Calculated properties

Within r2SCAN, the Fe₄CoGa (101) surface in P4/mmm, tetragonal (10.8 Å thick) is found to have a density of states within about 0.2 eV of the Fermi energy of 0.552 states/eV per atom, a spin polarisation in the vicinity of the Fermi level of -47.12 % and a maximum site-projected spin moment of 3.150 μ_B.
the TaWGe (101̄0) surface in P6̄2m, hexagonal (6.1 Å thick) was studied in PBEsol, where its density of states within about 0.2 eV of the Fermi energy equals 0.661 states/eV per atom.
A (010)-oriented slab of Zr₂PtGe (approximately 8 Å thick, indexed in the ordered unit cell, with Au on the outermost Pt sites) was studied in HSE06, where its density of states within about 0.2 eV of the Fermi energy equals 0.617 states/eV per atom.
A 2D slab of LuHCl in R3̄m, rhombohedral (N = 2 layers) was studied in r2SCAN+D3(BJ), where its density of states within about 0.2 eV of the Fermi energy equals 0.130 states/eV per atom.
The (110) surface of MgYAuAg in F-43m (9.7 Å film) was studied in HSE12+SOC (remark: doubtful), where its density of states within about 0.2 eV of the Fermi energy equals 0.531 states/eV per atom.
the Ba₃Au₄ (100) surface in Immm, orthorhombic (10.9 Å thick) was studied in vdW-DF3-opt1, where its density of states within about 0.2 eV of the Fermi energy equals 0.649 states/eV per atom.
The (110) surface of RuPdP in F-43m (9.8 Å film) was studied in PBEsol, where its density of states within about 0.2 eV of the Fermi energy equals 0.542 states/eV per atom.
Within HSE06, the CaMg₂Zn₉ (100) surface in C2/m, monoclinic (8.5 Å thick) is found to have a density of states within about 0.2 eV of the Fermi energy of 0.304 states/eV per atom.
Within PBEsol, Ba₂InO₄ in I4/mmm, tetragonal is found to have a density of states within about 0.2 eV of the Fermi energy of 1.107 states/eV per atom.
Within rVV10, a sheet of Zr3TiTe8 in R-3m (1 layer) (remark: doubtful) is found to have a density of states within about 0.2 eV of the Fermi energy of 0.285 states/eV per atom.
the Ac₄CoCl₅ (100) surface in Immm, orthorhombic (6.0 Å thick) was studied in r2SCAN+rVV10, where its density of states within about 0.2 eV of the Fermi energy equals 0.156 states/eV per atom.
the Y₂TeSe (110) surface in P4mm, tetragonal (8.7 Å thick) was studied in WC, where its density of states within about 0.2 eV of the Fermi energy equals 0.455 states/eV per atom.
Within r2SCAN+SOC, the delta-platinum dibismuthide (100) surface (11.2 Å thick) is found to have a density of states within about 0.2 eV of the Fermi energy of 0.445 states/eV per atom.
Zr₂CrZn in P4/mmm, tetragonal was studied in HSE06, where its density of states within about 0.2 eV of the Fermi energy equals 0.796 states/eV per atom and its mean magnitude of the group velocity on the Fermi surface equals 3.827 10⁵ m/s.
The (10-10) surface of Mg3TiRh4 in R-3m (6.3 Å film) was studied in r2SCAN, where its density of states within about 0.2 eV of the Fermi energy equals 0.558 states/eV per atom.
The (11-20) surface of PtBi2Se in R-3m (5.9 Å film) was studied in r2SCAN, where its density of states within about 0.2 eV of the Fermi energy equals 0.496 states/eV per atom.